Computed values

Calculations on the point defect C_N (next to 4 Ti and 2 Zr) in monoclinic HfZr2Ti3N6 in P2/m, No. 10 (sublattice concentration 1/12) with r²SCAN+SOC yield a DOS near E_F (about ±0.4 eV) of 0.390 states/eV per atom. Calculations on LaCo4Al in P-6m2 with PBEsol yield a cell length a of 5.116 Å and a unit-cell parameter c of 3.814 Å. With PBEsol, we obtain for tetragonal Ni7GaAs2 in I4/mmm, No. 139 a lowest optical phonon frequency at Γ (imaginary shown as negative) of 105.2 cm⁻¹. Calculations on monoclinic CoCu2Al (010) in C2/m, No. 12 (5.4 Å thin film) with PBEsol yield a surface energy of 2.18 J m⁻². With r²SCAN, we obtain for Cd substituting for In in rock-salt InN in Fm-3m (1 in 16) a calculated widest band gap in the vicinity of the Fermi level of 0.226 eV and a calculated electronic gap between occupied and empty levels of 0.000 eV. Experimentally, undoped InN (wurtzite, P63mc) has a band gap of 0.7 eV (298 K, approximate). Calculations on Mg4Ag3Ga in P4/mmm with optB88-vdW (remark: doubtful) yield a DOS near E_F (about ±0.4 eV) of 0.277 states/eV per atom. Calculations on the point defect Pb_Mg (site 5 of 7) in orthorhombic Mg14ZrAl in Amm2, No. 38 (sublattice concentration 1/28) with HSE06 yield a DOS near E_F (about ±0.4 eV) of 0.402 states/eV per atom. With r²SCAN, we obtain for the point defect V_Ba× in rhombohedral BaIr in R-3m, No. 166 (periodic cell with 28 atoms) a spin polarisation in the vicinity of the Fermi level of -12.63 % and a maximum spin magnetic moment on a single atom of 0.634 μB. Calculations on the point defect Li_Cd (site 2 of 2) in monoclinic ordered Cd0.5Zn0.5Se0.5Te0.5 in Pm, No. 6 (sublattice concentration 1/8) with LDA yield a calculated widest band gap in the vicinity of the Fermi level of 0.593 eV and a calculated electronic gap between occupied and empty levels of 0.000 eV. With r²SCAN, we obtain for monoclinic MgNi6In5 (100) in C2/m, No. 12 (19.6 Å thin film) a DOS near E_F (about ±0.2 eV) of 0.528 states/eV per atom. Calculations on Sb substituting for Te (site 2 of 3) in Cd5ZnSe3Te3 in P3m1 (1 in 9) with HSE06 (remark: doubtful: it includes the strain energy of another functional's geometry) yield a substitutional energy of 2.09 eV. With PBEsol, we obtain for Li substituting for Zn in Ni3ZnC in Pm-3m (1 in 8) a substitutional energy of -0.30 eV. Calculations on the point defect Ga_Bi× in monoclinic BiGaO3 in Cm, No. 8 (30-atom cell, chemical potentials of the pure elements) with PET-OMat-S (machine-learned potential) yield a formation energy of 0.13 eV. With LDA, we obtain for the (110) surface of Mn2FeGa in F-43m (4.0 Å film) a calculated band gap of 0.00 eV. With optPBE-vdW, we obtain for a neutral Se vacancy (site 4 of 5) in a sheet of Zr4SnSe10 (30-atom cell, from the pure elements) (remark: doubtful: it includes the strain energy of another functional's geometry) a formation energy of 0.75 eV. With r²SCAN, we obtain for the point defect V_S× in orthorhombic Cd2OS in Cmc2_1, No. 36 (periodic cell with 32 atoms) a calculated widest band gap in the vicinity of the Fermi level of 1.260 eV and a calculated electronic gap between occupied and empty levels of 1.260 eV.